| formula | space group | theory | remark | distance to the convex hull [meV atom⁻¹] | crystallographic density D_x [g/cc] | ΔH_f (incl. SOC) [eV per atom] |
|---|---|---|---|---|---|---|
| SmH2I | R-3m | r²SCAN+rVV10 | 4f levels left out | 0.0 | 6.21 | -1.071 |